Computed values

Within r²SCAN+rVV10, an O vacancy near the interface of Si4O5N2 on Si(001) (4.7 Å into the amorphous Si4O5N2 from interface 1, total charge 0, reaction: among the atoms of Si-Si + H2O, a step that breaks O-H and forms Si-H) (remark: one path at one site in one model; a more direct path may be much lower; may include a change elsewhere in the stack; not checked against measurements) is found to have an apparent activation energy relative to the separated neutral site and gas-phase H2O of -0.07 eV.